{"compound": "Co5Cu", "space_group": "P-6m2", "method": "HISS", "calculated band gap [eV]": 0.0}
{"compound": "Sc5Ti3N8", "space_group": "R-3m", "system": "neutral Ti-on-Sc antisite (site 3 of 3), 32-atom cell", "method": "r2SCAN+D3(BJ)", "DOS within ~0.4 eV of EF [states/eV per atom]": 0.274}
{"compound": "AgCu2Al", "space_group": "P4mm, #99", "system": "neutral Ag_Cu (8-fold site), 32 atoms per supercell, pure elements as reference", "method": "HSE", "remark": "doubtful: it includes the strain energy of another functional's geometry", "formation energy E_f [eV]": 0.6}
{"compound": "Cd2Zn2Se3Te", "space_group": "C2, #5", "method": "r²SCAN", "a-axis lattice constant [Å]": 13.27, "lattice parameter b [Å]": 6.029, "unit-cell parameter c [Å]": 6.037, "β angle of the conventional unit cell [°]": 116.5}
{"compound": "RuIr3", "space_group": "Pm-3m, #221", "method": "r2SCAN+SOC", "V/N [Å³/atom]": 14}
{"compound": "Sc2MoGa5", "space_group": "I4mm, #107", "system": "neutral Mo_Ga (10-fold site), 32 atoms per supercell, pure elements as reference", "method": "HSE", "remark": "doubtful: it includes the strain energy of another functional's geometry", "formation energy E_f [eV]": 0.7}
{"compound": "NbMo4(101)", "space_group": "I4/m, #87", "system": "slab thickness = 8.6 Å", "method": "HSE", "calculated band gap [eV]": 0.0}
{"compound": "FeCo5Ni2", "space_group": "I4/mmm", "method": "HSE", "calculated band gap [eV]": 0.0}
{"compound": "La2PoH4", "space_group": "R-3m, #166", "system": "Sb_Po, 1 in every 4 substituted", "method": "GGA-PBEsol", "energy of substitution [eV]": 1.3}
{"compound": "TaAu4", "space_group": "I4/mmm", "system": "Ti substituting for Ta, 1 in 5", "method": "MACE-MPA-0 (machine-learned potential)", "energy of substitution [eV]": -0.7}
{"compound": "SnGe", "space_group": "Cm", "method": "SG4", "DOS within ~0.4 eV of EF [states/eV per atom]": 0.110}
{"compound": "Ba2IrO3(001)", "space_group": "Immm, #71", "system": "slab thickness = 13.3 Å", "method": "BEEF-vdW", "DOS within ~0.2 eV of EF [states/eV per atom]": 0.309}
{"compound": "Ti2VMo2(0001)", "space_group": "R-3m, #166", "system": "slab thickness = 4.5 Å", "method": "HSEsol", "remark": "doubtful: it includes the strain energy of another functional's geometry", "surface energy [J/m²]": 2.4}
{"compound": "IrInO4(001)", "space_group": "P2/c, #13", "system": "slab thickness = 5.3 Å", "method": "GGA-PBEsol", "E_vac − EF [eV]": 5.8}
{"compound": "TiV3(001)", "space_group": "Cmcm, #63", "system": "slab thickness = 6.3 Å", "method": "HSEsol", "DOS within ~0.2 eV of EF [states/eV per atom]": 0.764}
{"compound": "PtCu3Zn4", "space_group": "Pmma, #51", "system": "Ga_Zn (site 2 of 2), 1 in every 16 substituted", "method": "SevenNet-l3i5 (machine-learned potential)", "energy of substitution [eV]": 0.0}
{"compound": "Ag2ZnAsSe3S", "space_group": "P1, #1", "method": "r²SCAN", "volumetric mass density [g cm⁻³]": 5.258, "average nearest-neighbor distance [Å]": 2.431, "a-axis lattice constant [Å]": 5.949, "lattice parameter b [Å]": 5.992, "unit-cell parameter c [Å]": 6.911, "average distance between S and its 4 nearest neighbours [Å]": 2.432}
{"compound": "Nb4AlC2As", "space_group": "P-6m2", "system": "(11-20) surface, 6.4 Å film", "method": "GGA-PBEsol", "surface energy [J/m²]": 2.6}
{"compound": "In4Ga3AlN8", "space_group": "Cmm2, #35", "system": "Pb_In (site 3 of 3), 1 in every 8 substituted", "method": "vdW-DF3-opt1", "remark": "doubtful: it includes the strain energy of another functional's geometry", "energy of substitution [eV]": 2.0}
{"compound": "1T-TiS2", "system": "Rh_Ti, 1 in every 9 substituted", "method": "rVV10", "DOS within ~0.4 eV of EF [states/eV per atom]": 0.267}
{"compound": "TeSO4", "space_group": "Cc", "system": "N substituting for O (site 2 of 4), 1 in 16", "method": "MS0", "remark": "doubtful", "calculated max. energy gap near EF [eV]": 1.477}
{"compound": "Sc6O5", "space_group": "C2/m, #12", "method": "r²SCAN", "volumetric mass density [g cm⁻³]": 4.368, "average nearest-neighbor distance [Å]": 2.204, "a-axis lattice constant [Å]": 5.471, "lattice parameter b [Å]": 9.444, "unit-cell parameter c [Å]": 5.463, "β angle of the conventional unit cell [°]": 109.6}
{"compound": "Sc6FeZn5", "space_group": "C2/m", "method": "r²SCAN", "a-axis lattice constant [Å]": 8.110, "lattice parameter b [Å]": 13.86, "unit-cell parameter c [Å]": 4.636}
{"compound": "M-fergusonite LuNbO4", "system": "P_O (3-fold site), 1 in every 16 substituted", "method": "GGA-PBEsol", "total spin magnetic moment of the cell [μ_B]": 1, "highest spin magnetic moment among all atomic sites [μ_B]": 0.342}
{"compound": "KTaO3", "space_group": "Pm-3m", "system": "S substituting for O, 1 in 24", "method": "r²SCAN", "energy of substitution [eV]": 4.7}
{"compound": "K2MgC2O6", "space_group": "R-3m, #166", "system": "Na_Mg, 1 in every 4 substituted", "method": "MS-PBEl", "remark": "doubtful: the moment doesn't fit the electron count, so bands are partly filled on this k-mesh", "calculated max. energy gap near EF [eV]": 4.981, "calculated energy gap between occupied and unoccupied states [eV]": 0.000}
{"compound": "Zr2PdAl3", "space_group": "P6_3/mmc, #194", "system": "Au_Pd, 1 in every 6 substituted", "method": "r²SCAN", "a-axis lattice constant [Å]": 5.355, "unit-cell parameter c [Å]": 8.377, "average nearest-neighbor distance at the 6-coordinate dopant site [Å]": 2.662, "ΔV/V (per-atom volumes) [%]": 0.351}
{"compound": "Na2CuAs", "space_group": "Cmcm, #63", "system": "neutral V_Cu, 32 atoms per supercell, pure elements as reference", "method": "SCAN+rVV10", "remark": "doubtful: it includes the strain energy of another functional's geometry", "formation energy E_f [eV]": 1.0}
{"compound": "ScGa2AlN4", "space_group": "Cmmm, #65", "method": "r²SCAN", "a-axis lattice constant [Å]": 6.021, "lattice parameter b [Å]": 8.461, "unit-cell parameter c [Å]": 3.018}
{"compound": "TaMo(010)", "space_group": "C2/m, #12", "system": "slab thickness = 4.5 Å", "method": "r²SCAN", "average nearest-neighbor distance [Å]": 2.582, "separation of the film's two opposite outermost atomic planes [Å]": 2.160, "shortest interatomic distance [Å]": 2.510}
{"compound": "CrB-type VB", "measured": "formation enthalpy -138.49 kJ/mol (298 K)", "method": "SCAN+rVV10", "remark": "doubtful: it includes the strain energy of another functional's geometry", "enthalpy of formation [eV per atom]": -0.9}
{"compound": "TaNO", "space_group": "I41md", "system": "neutral Ta vacancy, 30-atom cell", "method": "r²SCAN", "total spin magnetic moment of the cell [μ_B]": 3}